Within PET-OMat-S (machine-learned potential), SrPdZnGe2 [I-4m2, no. 119] (remark: without LO-TO splitting) is found to have a highest-frequency Γ mode without LO–TO splitting of 195 cm⁻¹.